First-principles data

Within GGA-PBEsol, O3ZnZr [R-3, rhombohedral] is found to have an E_form of -2.57 eV atom⁻¹.
Within GGA-PBEsol, Ge6S2SeTe3 [Cm, monoclinic] is found to have a polycrystalline shear modulus in the Voigt-Reuss-Hill approximation of 30.00 GPa, a polycrystalline Young's modulus (Hill) of 73.28 GPa, a Voigt-Reuss-Hill Poisson ratio ν_VRH of 0.221, an aggregate compressional wave velocity VP of 3.834 km/s and a transverse sound velocity vt of the polycrystalline aggregate of 2.294 km/s.
antifluorite Li2S [Fm-3m] was studied in PET-OMAD-S (machine-learned potential), where its compression modulus equals 38 GPa. Measurements on it find a bulk modulus of 52 GPa.
Within GGA-PBEsol, Hg6SeSTe4 [C2] is found to have a mean atomic volume of 28.3 Å³ per atom.
Within GGA-PBEsol, BeAg2SiS4 [I-4] is found to have a hole effective mass mh* harmonically averaged over directions of 0.890 m_e, a polycrystalline shear modulus in the Voigt-Reuss-Hill approximation of 24.81 GPa, a polycrystalline Young's modulus (Hill) of 67.43 GPa, a stiffness matrix element C11 of 108.8 GPa and a stiffness matrix element C12 of 70.96 GPa.
Within G0W0+BSE, ClLaSe [F-43m, cubic] (remark: doubtful) is found to have a median photon energy of the optical transitions of 5.851 eV.
AuTa [Pmma, orthorhombic] was studied in GGA-PBEsol, where its frequency of the lowest Γ-point optical mode (negative values denote imaginary frequencies) equals 57.15 cm-1.
Within r2SCAN+rVV10, As4CdP4Zn3 [P1, triclinic] is found to have an E_form of -0.15 eV atom⁻¹.
AuCsKP [P21/m, monoclinic] was studied in PET-OMat-S (machine-learned potential), where its polycrystalline shear modulus in the Voigt-Reuss-Hill approximation equals 3.73 GPa, its polycrystalline Young's modulus (Hill) equals 10.31 GPa, its largest normal-mode wavenumber at the simulation cell's Brillouin-zone center equals 280.7 cm-1, its Voigt-Reuss-Hill Poisson ratio ν_VRH equals 0.383, its aggregate compressional wave velocity VP equals 1.990 km/s and its transverse sound velocity vt of the polycrystalline aggregate equals 0.866 km/s.
Within MGGAC, Zn3SnTe4 [I-42m] is found to have a hole effective mass mh* harmonically averaged over directions of 0.515 m_e.
MgZnO2 [Pmmn] (+2% biaxial strain in the (100) plane) was studied in optB88-vdW, where its mean atomic volume equals 10.1 Å³ per atom.
Within r²SCAN, CrCuO6Sc2 [C2/m, monoclinic] is found to have a mean density of states in a window of roughly ±0.4 eV centred on EF of 0.161 states/eV per atom, a spin polarization around the Fermi energy of 99.57 %, a largest normal-mode wavenumber at the simulation cell's Brillouin-zone center of 683.4 cm-1 and a largest single-site spin moment (m_max) of 1.824 μB.